formula	space group	functional	result
NaLiNb2O6	R3	DFT-PBEsol	lattice constant a 5.336 Å; cell length c 13.80 Å
Mo₄Se₅S₃	Cm	r2SCAN+D3(BJ)	lattice constant a 11.26 Å; length of lattice vector b 6.505 Å; cell length c 7.454 Å; mass density 6.190 g/cm3; average nearest-neighbor distance 2.452 Å; angle β between the conventional lattice vectors a and c 120.7 °